Task: estimate the DFT-r2SCAN result for V_C near the interface of SiO<sub>2</sub> on polar 4H-SiC surfaces (interface model 3) (3.8 Å from the SiO<sub>2</sub>/4H-SiC(0001) interface (Si face, interface 1), on the SiC side, site bonded to 4 Si) (remark: one site in one model; the same calculation in HSE06 missed its lab check).
Answer: effective correlation energy U (charge +1) 0.29 eV, effective correlation energy U (charge 0) 1.05 eV and effective correlation energy U (charge -1) 0.15 eV

Q: What does HISS give for a Si vacancy near the interface of HfO2 on Si(001) (4.6 Å into the Si from interface 2, the lower (001) face of Si against HfO2, at a site bonded to 4 Si) (remark: one site in one model; a nearby site is lower; a lower state of another sort isn't counted; the defect moves or rebonds away from this site; not converged with the cell's size; the same calculation in HSE06 missed its lab check)?
A: The effective correlation energy U (charge 0) is 0.87 eV and the effective correlation energy U (charge -1) is 0.28 eV.

Task: estimate the TASK result for As on Ga's site near the interface of Al2O3 on In0.5Ga0.5As(110) (5.0 Å into the In0.5Ga0.5As from interface 2, the lower (110) face of In0.5Ga0.5As against Al2O3, at a site bonded to 4 As) (remark: one site in one model; the same calculation in HSE06 missed its lab check).
Answer: effective correlation energy U (charge +1) 0.37 eV

Q: What does HISS give for interstitial O near the SiO<sub>2</sub>/Si<sub>0.5</sub>Ge<sub>0.5</sub>(001) interface, with Si<sub>0.5</sub>Ge<sub>0.5</sub> strained to match Si (Si<sub>0.5</sub>Ge<sub>0.5</sub> side of interface 1, 1.7 Å in, coordinated by 2 Si when charged 0 and by 3 Si when charged -2) (remark: one site in one model; its depth differs with its charge; the same calculation in HSE06 missed its lab check)?
A: The effective correlation energy U (charge -1) is -4.19 eV.

Task: estimate the TASK result for an O vacancy near the interface of HfO2 on GaAs(110) (2.0 Å into the amorphous HfO2 from interface 1, the upper (110) face of GaAs against HfO2, at a site bonded to 3 Hf) (remark: one site in one model; the same calculation in HSE06 missed its lab check).
Answer: effective correlation energy U (charge 0) 1.01 eV and effective correlation energy U (charge -1) -0.59 eV

Q: What does DFT-r2SCAN give for a near-interface H interstitial at coherently strained Al<sub>0.5</sub>Ga<sub>0.5</sub>N on GaN(0001) (2.4 Å into the Al0.5Ga0.5N from interface 1, the Ga face, (0001), of GaN against Al0.5Ga0.5N, bonded to 1 N at charge +1, bonded to 1 Al + 2 Ga at charge -1) (remark: one site in one model; the same calculation in HSE06 missed its lab check)?
A: The effective correlation energy U (charge 0) is -1.50 eV.

Task: estimate the HISS result for an As vacancy near the pseudomorphic In<sub>0.5</sub>Al<sub>0.5</sub>As/In<sub>0.5</sub>Ga<sub>0.5</sub>As(001) interface (9.5 Å from interface 2 on the In<sub>0.5</sub>Ga<sub>0.5</sub>As side, at a site with 2 Ga and 2 In nearest neighbours) (remark: one site in one model; the defect moves or rebonds away from this site; not converged with the cell's size; the same calculation in HSE06 missed its lab check).
Answer: effective correlation energy U (charge -2) -0.27 eV